| Formula | Space group | System | observed | Method | Result |
|---|---|---|---|---|---|
| tetragonal tungstia | P4/ncc, No. 130 | Te at the W position, 1 of 8 replaced | undoped WO3 (monoclinic, P21/c): band gap 2.8 eV | DFT-r2SCAN | calculated widest gap near the Fermi level 1.373 eV; calculated gap between filled and empty levels 1.373 eV |
| ramsdellite-type titanium(IV) oxide | - | Li at the Ti position, 1 of 8 replaced | undoped TiO2 (anatase, I41/amd): band gap 3.26 eV | r2SCANh | calculated widest gap near the Fermi level 1.667 eV; calculated gap between filled and empty levels 1.667 eV; net spin moment of the cell 3 μB; largest spin moment on one atom 1.072 μB |